Simulation summary

r2SCAN-D4//ωB97X-D3(BJ) gives the encounter complex of CuI and SiH2 preceding the gas-phase insertion that yields Cu(SiH2I) (S = 0) (remark: not checked against measurements) an enthalpy relative to the separated reactants at 298 K of -223.7 kJ/mol.